DFT results

With DFT-HSE06, we obtain for ordered Si0.5Ge1.5N2O in P1 (+4.5% biaxial strain in the (001) plane) a computed band gap of 4.30 eV.

Calculations on Cs3FeO4 in I4/mmm with DFT (LDA) (remark: doubtful: the gap is so narrow that the bands may be crossed or inverted) yield a computed band gap of 0.09 eV.